{"formula": "ScTeI", "sg": "P3m1", "case": "sheet, 4 layers", "xc": "rVV10", "remark": "doubtful", "ionisation energy [eV]": 3.90}
{"formula": "Ti2TaNi", "sg": "P4/mmm", "xc": "MACE-MPA-0 (machine-learned potential)", "remark": "doubtful: it relaxed to a cell whose proportions differ from the given one's by over 8%; without LO-TO splitting", "highest optical phonon frequency at Γ [cm^-1]": 229}
{"formula": "Sr6Sb3O2", "case": "(101) film, about 15 Å thick (on the ordered crystal's own axes), with N for the outermost O", "xc": "HSEsol", "theoretical bandgap energy [eV]": 0.00}
{"formula": "MgCu5", "sg": "F-43m", "case": "Mg-site Pb, 1 in 4", "xc": "revTPSS", "density of electronic states g(E) within roughly 0.4 eV on either side of the Fermi level [states/eV per atom]": 0.340}
{"formula": "TiRu4Ge3", "sg": "I4/mmm", "case": "(100)-oriented surface, 10.6 Å film", "xc": "GGA-PBEsol", "γ_surf [J/m^2]": 1.79}
{"formula": "Pb5SSe3Te", "sg": "I4mm", "xc": "TPSS", "directional harmonic mean hole mass ⟨1/m_h*⟩⁻¹ [m₀]": 0.342}
{"formula": "Cd3SSeTe", "sg": "P6_3mc", "case": "(10-10)-oriented surface, 3.8 Å film", "xc": "mBEEF", "remark": "doubtful: it includes the strain energy of another functional's geometry", "γ_surf [J/m^2]": 0.19}
{"formula": "CrHfCN", "sg": "Cm", "case": "Cr-site Mn, 1 in 8", "xc": "PBEsol+DMFT", "maximum dynamically screened moment of a d shell in the paramagnetic state [μ_B]": 2.955, "largest unscreened (instantaneous) d-shell local moment [μ_B]": 3.245}
{"formula": "Ba4Pb2Bi5", "sg": "P2/m", "xc": "PET-OMat-S (machine-learned potential)", "bulk modulus B_0 [GPa]": 28}
{"formula": "Fe2GaAl", "sg": "Fm-3m", "case": "neutral Al vacancy, 32-atom cell", "xc": "r²SCAN", "remark": "doubtful", "net spin magnetic moment per cell [μ_B]": 34.75}
{"formula": "AuAg14Bi", "sg": "Amm2", "case": "neutral vacancy on the Ag sublattice (site 3 of 7), 32-atom cell, from the pure elements", "xc": "r²SCAN", "formation enthalpy [eV]": 0.63}
{"formula": "La2PdAgSb4", "sg": "P-4m2", "case": "Cd substituting for Pd, 1 in 4", "xc": "GGA-PBEsol", "substitutional energy [eV]": 0.36}
{"formula": "α-TiAu", "case": "Ti-site Pd, 1 in 16", "xc": "HSE", "remark": "doubtful: it includes the strain energy of another functional's geometry", "substitutional energy [eV]": 0.88}
{"formula": "Ti5Ru6Al", "sg": "Immm", "case": "(001)-oriented surface, 6.4 Å film", "xc": "r2SCAN+SOC", "remark": "doubtful: it includes the strain energy of another functional's geometry", "γ_surf [J/m^2]": 2.95}
{"formula": "SrMnIrP2", "sg": "I-4m2", "case": "(100)-oriented surface, 7.9 Å film", "xc": "GGA-PBEsol", "work function Φ [eV]": 3.99}
{"formula": "TiSb2P2", "sg": "Amm2", "xc": "GGA-PBEsol", "volume [Å³ per atom]": 20.9}